Computed values

crystal	symmetry	system	method	remark	electron affinity χ [eV]	measured
Be1 S3 Se1 Zn3 (112̄0)	P3m1	3.7 Å slab	HSE03	-	2.64	-
I1 In1 (001)	Cmcm	11.7 Å slab	revTPSS	-	3.46	-
In1 N4 Sc2 Y1 (100)	I4̄m2	9.2 Å slab	PBEsol	-	2.76	-
rock salt AgCl (110)	-	3.8 Å slab	PBE	-	4.26	AgCl (Fm-3m): electron affinity 3 eV
S1 Se2 Te2 Zn5 (112̄0)	R3m	6.1 Å slab	AM05	-	3.31	-
Ba2 La1 O6 Ta1 (010)	C2/m	12.1 Å slab	PBEsol	-	2.42	-
B1 Sb1 (110)	F4̄3m	9.2 Å slab	HSE03	-	4.34	-
2H-GaSb (112̄0)	-	6.5 Å slab	revPBE+D3(BJ)	-	4.30	GaSb (F-43m): electron affinity 4.06 eV (approximate value)
alpha-V2O5	Pmmn	sheet, 1 layer	PBE+D3(BJ)	-	6.71	V2O5 (Pmmn): electron affinity 6.46 eV
ordered Ge₀.₂₅Si₀.₇₅ (112̄0)	P3m1	3.9-Å-thick slab passivated with hydrogen	PBEsol	-	2.70	-
AlNbO4	Pbcn	(010) surface, 11.3 Å film	PBE0	-	3.27	-
Mo1 Se2	-	sheet	HSE06	-	3.83	-
barite-type KO₄Cl (001)	-	7.3 Å slab	HSE06@PBE	-	1.24	-
Al2 Ga3 N6 Sc1 (101̄0)	P31m	14.6 Å slab	PBE	-	3.70	-
ordered Hf₀.₅Ti₀.₅S₂	P2/m	sheet, 1L	PBE+D3(BJ)	-	5.63	-
Ge1 S1 Se1	P3m1	sheet, 2-layer	HSE06	doubtful	5.89	-